Crystal, Space group, Case, Functional, Remark, Result
the gas-phase dissociation MoSCl3⁺ → MoCl3⁺ + S, -, -, ωB97M-V//ωB97X-D3(BJ), not checked against measurements, reaction energy for dissociation at 0 K 4.49 eV
H-Ge(111) surface with each top Ge atom singly terminated, -, "etch step (*Ge)3GeH + HF(g) + H2O(g) → (*Ge)3GeF + H2(g) + H2O(g) (HF replacing H, with H2O as the proton's relay), 1.25 nm² cell", transition-state theory on rev-vdW-DF2//r²SCAN+rVV10, r2SCAN+rVV10 missed its lab check on barriers, "log10 k (k in s⁻¹, reaction from the adsorbed state, 25 °C) -8.2; log10 k (k in s⁻¹, reaction from the adsorbed state, 250 °C) -0.2; log10 k (k in s⁻¹, reaction from the adsorbed state, 600 °C) 4.0"
"4H-SiC(0001), otherwise H-terminated", -, "reaction CH3* → CH2* + H* (decomposition of an adsorbed fragment; the group's H moves to a surface Si atom that is two bonds from its site) at two neighbouring top atoms (Si-CH3 and bare Si), 0.98 nm² cell", transition-state theory on HSE06-D3(BJ)//r²SCAN+rVV10, r2SCAN+rVV10 missed its lab check on barriers, log10 of the rate constant in s⁻¹ at 1100 °C 8.2; log10 of the rate constant in s⁻¹ at 1350 °C 9.0; log10 of the rate constant in s⁻¹ at 1600 °C 9.5
Ge dangling bond backed by two Si and one Ge near the interface of SiO2 on relaxed Si0.25Ge0.75(001), -, "1.4 Å into the Si0.25Ge0.75 from interface 1, total charge 0, reaction: Ge• + H2 → Ge-H + H", RPBE, "one path at one site in one model; the released atom ends up bonded, not free; the same calculation in HSE06 missed its lab check", "energy of the initial state with respect to the neutral dangling bond plus free H2 0.48 eV; transition-state energy relative to the isolated neutral dangling bond and gas-phase H2 1.97 eV; ΔE of reaction, isolated reactants to isolated products 1.77 eV"
alpha-quartz SiO2, "P3221, #154", "oxygen–silicon divacancy, net spin 0 μB at charge 0 and 1 μB at charge -1, in a metastable form at charge -1", r2SCAN meta-GGA, a lower electronic state was found; one vibration describes it poorly; such values missed their lab check, Huang–Rhys S of the final charge state 0 after a vertical transition at the geometry of charge state -1 62; effective phonon frequency ħΩ for charge state 0 in the 0/-1 configuration coordinate diagram 34 meV; Huang–Rhys S of the final charge state -1 after a vertical transition at the geometry of charge state 0 260; effective phonon frequency ħΩ for charge state -1 in the 0/-1 configuration coordinate diagram 15 meV
isolated neutral Ni–Bi atom pair, -, "lowest electronic state found, relative to the separate atoms", scalar-relativistic CCSD(T), not checked against measurements, pair potential V(r) at r = 0.8 Å 505.2 eV; pair potential V(r) at r = 0.9 Å 312.7 eV
CF3COOH on the diamond (100) (2×1) reconstructed surface with each dimer atom capped by one H, -, "coverage 0.99 per nm², intact", RPBE-D3//r²SCAN+rVV10, not checked against measurements, adsorption energy E_ads (negative = exothermic) -0.26 eV
InP (indium phosphide), "P63mc, #186", "I3 stacking fault, also called T2, on the (0001) plane", PBEsol on r²SCAN geometries, -, change in electron potential energy across the fault in the direction of the cation face -0.023 eV
ordered Hf0.5Zr0.5O2, "Pc, #7", "oxygen self-interstitial, polar orthorhombic phase, Hf and Zr in alternate (001) planes, charge -1, spin 1/2, about C1 symmetry, nucleus: Hf with 7 O at 2.06 to 2.22 Å, 2.07 Å from the atom with the most spin", HSE06 hybrid DFT, this charge is never the stable one, spin density integrated over the atom's Voronoi cell -0.009 electrons; Np↑ − Np↓ in the atom's PAW sphere -0.001 electrons; d contribution to the site's PAW-sphere spin magnetisation -0.009 electrons
the reaction CNH* → NH* + C* on Si-terminated Mo5Si3(110), -, -, rev-vdW-DF2, -, "length of the breaking C-N bond in the transition state 1.71 Å; magnitude of the imaginary vibrational wavenumber at the saddle point, slab kept rigid 361 cm⁻¹; net Bader charge of the adsorbate at the transition state -1.76 e; ZPVE correction to the forward barrier height -0.04 eV"
amorphous Ga-Zn-O with Ga:Zn = 1:2, -, "O atom (bonded to 1 Ga and 2 Zn; 2.89 Å from the defect) at an O vacancy holding one H (charge +1; as H on metal; the missing O was bonded to 2 Ga and 1 Zn; nearest metals Ga at 1.8 Å, Zn at 1.9 Å, Zn at 2.5 Å, Ga at 3.2 Å and Zn at 3.6 Å)", LAK on r²SCAN geometries, such values missed their lab check; a learned potential made the glass; includes a lasting rearrangement of the glass, ¹⁷O quadrupolar coupling constant C_Q 4.76 MHz
the gas-phase dissociative electron attachment e⁻ + AuF2 → AuF + F⁻, -, -, PBE0-D3(BJ)//ωB97X-D3(BJ), "not checked against measurements; includes a large, rough spin-orbit shift", "Eth (thermochemical, 0 K) -0.12 eV"